| Crystal | System | Theory | Remark | Initial-state O 1s core-level binding energy shift relative to the O average in the defect-free film [eV] | Initial-state ΔBE(O 1s) vs. the same atom without the defect [eV] |
|---|---|---|---|---|---|
| amorphous phase of InGaZnO$_{4}$ (3 K/ps quench) | O atom (bonded to 1 In, 1 Ga and 1 Zn; 2.79 Å from the defect) at an O vacancy holding one H (charge +1; as H on metal; the missing O was bonded to 1 In, 1 Ga and 2 Zn; nearest metals Zn at 1.7 Å, Zn at 1.8 Å, Ga at 2.1 Å, In at 3.0 Å and Zn at 3.2 Å) | r²SCAN | not checked against measurements; a learned potential made the glass; includes a lasting rearrangement of the glass; without the cell's charged background, about 0.2 eV higher per unit of positive charge; with the core hole its sign may differ | 0.04 | 0.30 |